Relaxed structures from a DFT study of Co on Zr's site in HfZrO4 (P-1)

They can include metastable forms and reference structures, such as a clean host or a free molecule. Learned potentials proposed many of the starting structures, and made any amorphous part.

A periodic cell (CoHf12O48Zr11, charge -3, net moment 2 μB), relaxed in DD-RSH-CAM:
72
Lattice="-6.0065 5.1987 -5.2178 -6.0416 -5.2094 -5.2139 -3.3502 0.0228 10.493" pbc="T T T"
O -8.407 -0.944 -7.046
Co -10.175 0.17 -6.979
Hf -7.352 -2.398 -6.299
Hf -7.405 2.799 -6.273
O -9.065 1.799 -5.969
O -10.996 -1.353 -5.179
O -6.239 -3.972 -5.129
O -6.244 1.249 -5.07
O -11.518 1.392 -4.907
O -8.089 -1.755 -4.381
O -8.087 3.511 -4.395
Hf -9.793 2.34 -4.166
Hf -9.847 -2.786 -4.108
Zr -12.025 -0.204 -3.687
Zr -6.921 -0.249 -3.655
O -8.607 0.873 -3.348
O -5.441 3.746 -2.763
O -5.309 -1.332 -2.708
O -5.973 -3.78 -2.585
O -10.461 -1.336 -2.646
O -10.904 1.312 -2.396
O -5.797 1.3 -2.441
O -12.793 -0.878 -1.774
O -7.637 -0.907 -1.779
O -2.514 -0.858 -1.823
O -7.66 4.336 -1.77
Zr -14.503 0.227 -1.48
Zr -4.235 0.22 -1.491
Zr -9.34 0.22 -1.447
Hf -6.417 -2.464 -1.067
Hf -6.423 2.87 -1.047
O -8.208 -3.47 -0.763
O -3.048 1.726 -0.772
O -8.133 1.716 -0.741
O -10.062 -1.256 -0.051
O -4.903 -1.258 -0.107
O -5.352 1.247 0.157
O -10.449 1.298 0.167
O -12.375 -1.731 0.843
O -7.247 -1.673 0.815
O -7.271 3.545 0.815
Hf -8.928 -2.795 1.133
Hf -8.919 2.399 1.13
Zr -6.029 -0.232 1.539
Zr -11.239 -0.21 1.644
Zr -0.857 -0.197 1.566
O -12.819 0.955 1.657
O -2.644 0.858 1.832
O -7.781 -4.322 1.851
O -7.72 0.918 1.868
O -4.482 -1.357 2.505
O -9.473 -1.347 2.545
O -9.593 3.881 2.511
O -10.078 -3.845 2.771
O -10.027 1.36 2.799
O -4.925 1.373 2.769
O -6.747 -0.851 3.445
Zr -8.48 0.222 3.744
Zr -3.341 0.241 3.712
Hf -5.582 -2.385 4.165
Hf -5.571 2.839 4.186
O -7.337 -3.413 4.398
O -7.285 1.725 4.468
O -4.028 -1.245 5.117
O -9.118 3.944 5.137
O -9.146 -1.251 5.176
O -4.47 1.291 5.379
O -6.338 -1.675 6.038
Hf -8.066 -2.812 6.375
Hf -8.056 2.396 6.369
Zr -5.148 -0.201 6.776
O -6.846 0.912 7.097
